First-principles data

Crystal	Symmetry	Method	Product of resistivity and electron mean free path along the least favourable axis [×10⁻¹⁶ Ω m²]
SrAu5	P6/mmm	DFT (r2SCAN)	17.5
Pt9TiZr2	P4/mmm, No. 123	DFT (r2SCAN)	68.9
RhYBC	P4/nmm, No. 129	DFT (r2SCAN)	21.6
Ga2HgLi8	R-3m, No. 166	DFT (r2SCAN)	12.4
Pd2RhLa4	Cm, No. 8	DFT (r2SCAN)	27.2
CrSb2	Pnnm, No. 58	DFT (r2SCAN)	128
AgZr8	I4/mmm, No. 139	DFT (r2SCAN)	17.2
Zn2Au4La3	C2/m, No. 12	DFT (r2SCAN)	21.5
Rh4SrSi3	P4/mmm, No. 123	DFT (r2SCAN)	17.0
SnAu10Sr	Pmmm, No. 47	DFT (r2SCAN)	19.2
Pd6Si5	P21/m	DFT (r2SCAN)	68.1
Zn5Pd5Y2	Pmmm, No. 47	DFT (r2SCAN)	16.7